Simulation summary

Formula, Symmetry, Functional, Remark, Formation energy [eV/atom]
Hf2O, "P42/mnm, No. 136", r2SCAN meta-GGA, -, -1.79
NTi3, "R-3c, No. 167", optB88-vdW, doubtful: it includes the strain energy of another functional's geometry, -1.05
Hf3N3Ti, "R3m, No. 160", optB86b-vdW, doubtful: it includes the strain energy of another functional's geometry, -1.66
Al5As3Sb2, "Cm, No. 8", DFT (PBEsol), -, -0.29
LiZnAs (lithium zinc arsenide), "P63mc, No. 186", r2SCAN meta-GGA, -, -0.61
In2Pd3, "I4/mmm, No. 139", PET-OMat-S (machine-learned potential), -, -0.48
PSnW2, "P4mm, No. 99", DFT (PBEsol), -, -0.02
Sn3Te2Se, R32, DFT (PBEsol), -, -0.21
AlBaSn, "P-6m2, No. 187", SCAN, -, -0.54
Ir3VY2, "R-3m, No. 166", HSE06 hybrid DFT, -, -0.93
S5SeV3, "P3m1, No. 156", r2SCAN+D3(BJ), -, -1.06
PdTl2Cl6, Fm-3m, r2SCAN+SOC, -, -0.89
Li3NaS2, "P-4m2, No. 115", DFT (PBEsol), -, -1.24
Bi2In2Se5, "P-3m1, No. 164", HSE06+D3(BJ), -, -0.46
Ge2NiY, "R-3m, No. 166", PET-OMat-S (machine-learned potential), -, -0.65
GaMgYZn, "F-43m, No. 216", DFT-LDA, -, -0.42
Ag2Rb2SeTe, "P-6m2, No. 187", DFT-LDA, -, -0.64
CuIr2Mg3, "Cmmm, No. 65", PET-OMat-S (machine-learned potential), -, -0.28
As4SSc4Zn, "R3m, No. 160", AM05, doubtful: it includes the strain energy of another functional's geometry, -0.76
CaCdHf2O6, "Imm2, No. 44", MS0, -, -3.12
AlGaSe2, "P-6m2, No. 187", r2SCAN meta-GGA, doubtful: it includes the strain energy of another functional's geometry, -0.77
Co4Ge4LuY, "Cmmm, No. 65", HSE06 hybrid DFT, -, -0.45
Mg2PbSb4Si, "I-4, No. 82", DFT (PBEsol), -, 0.00
Ge2HfNi2, "I4/mmm, No. 139", SOGGA, doubtful: it includes the strain energy of another functional's geometry, -0.58